{"formula": "tetragonal thallium indium diselenide", "case": "neutral Se vacancy (V_Se), 32-atom simulation cell", "xc": "PBEsol", "theoretical maximum bandgap in the neighbourhood of the Fermi energy [eV]": 0.482, "theoretical HOMO-LUMO gap [eV]": 0.482, "lab value": "undoped TlInSe2 (I4/mcm): band gap = 1.2 eV (indirect)"}
{"formula": "Mg4ZnSe5", "sg": "I4/m", "case": "neutral Zn-on-Mg antisite, 30-atom cell", "xc": "HSE06@PBE", "theoretical maximum bandgap in the neighbourhood of the Fermi energy [eV]": 1.632, "theoretical HOMO-LUMO gap [eV]": 1.632}